First-principles data

| compound | system | method | remark | core-level Si 2p3/2 binding-energy shift (relative to Si bonded to 2 H and 2 N in gaseous SiH2(NHtBu)2) [eV] |
|---|---|---|---|---|
| amorphous SiO2 with 4.1 OH groups/nm² | Si atom (in C4H12NSi; bonded to 2 H and N, and to O of the surface) of the adsorbed product of the step O-H* + SiH2(NHtBu)2 → O-SiH2(NHtBu)* + tBuNH2, coverage 0.69 per nm² | HSE06 ΔSCF on r2SCAN+rVV10 geometries | not checked against measurements; one small patch, and a learned potential made the glass; the surface is metastable, as it has a lower form; the product may have lower forms | 1.19 |